Compound, Symmetry, System, Method, Result
PtAlCrSe4, P21/m, -, r2SCAN+rVV10, maximum atomic magnetic moment μ_max 2.90 μB; saturation magnetic polarisation J_s 0.00 T; energy advantage of parallel spin alignment over the best alternative arrangement -5 meV per magnetic atom
Ir4PtBe16Ge3, P-43m, -, DFT (r2SCAN), density 9.38 g/cm3; energy above the convex hull of competing phases 142 meV per atom; E_coh per atom 4.77 eV/atom; N(E_F) 0.14 per eV per atom
MnFe3In3GaO12, P6_3/mmc, -, r2SCAN+U, rigidity modulus 74 GPa; Young's modulus of elasticity 197 GPa
MnThN3, Pm-3m, -, DFT (r2SCAN), rigidity modulus 86 GPa; Young's modulus of elasticity 230 GPa
Ni2MoO6, P1, -, r2SCAN+U, net magnetic moment per magnetic atom with unconstrained spin directions 1.00 μB
Mn4Ni3Cu8Au, Amm2, -, DFT (r2SCAN), density 9.28 g/cm3; energy above the convex hull of competing phases 70 meV per atom; E_coh per atom 3.92 eV/atom; N(E_F) 0.42 per eV per atom
CON2S2, C2/c, -, r2SCAN+rVV10, magnetization M 0.00 μB/atom
Ge2S3F2, P2_1/c, -, r2SCAN+rVV10, mean atomic volume 21.1 Å³ per atom
Mg3RuO5, Pmma, -, DFT (r2SCAN), density 4.43 g/cm3; energy above the convex hull of competing phases 45 meV per atom; E_coh per atom 5.18 eV/atom
KCuWS4, I-4, -, hybrid DFT (HSE06), theoretical E_g^dir 2.91 eV
AsF5, R32, -, r2SCAN+rVV10, magnetization M 0.00 μB/atom
Zn3Te2Se, Cc, (33-1) surface, r2SCAN+rVV10, surface energy 0.47 J m-2